Computed values

formula & space group & method & ΔE$_{f}$ [eV/atom] \\
\hline
Li3(NO2)(NO3)2 & P1 & r2SCAN+D4 & -1.01 \\
NiGaSi & F$\bar{4}$3m & DFT (r2SCAN) & -0.35 \\
MgZnAl & P$\bar{6}$2m & DFT (r2SCAN) & 0.00 \\
SbS$_{3}$F$_{5}$ & C2 & r2SCAN+D4 & -1.56 \\
Mg2TaN3 & Imm2 & DFT (r2SCAN) & -1.31 \\
MoCoP$_{2}$ & P6$_{3}$/mmc & DFT (r2SCAN) & -0.62 \\
RbMgAs & P4/nmm & DFT (r2SCAN) & -0.83 \\
KBi(SO$_{4}$)$_{2}$ & P$\bar{3}$ & DFT (r2SCAN) & -1.63 \\